CoNi4Au3 (Cmmm) by r2SCAN+rVV10 → net magnetic moment 0.58 μB per atom
HfZrS3Se (Cm) by r2SCAN+D3(BJ) → hole mass (harmonic mean over directions) 0.741 m_e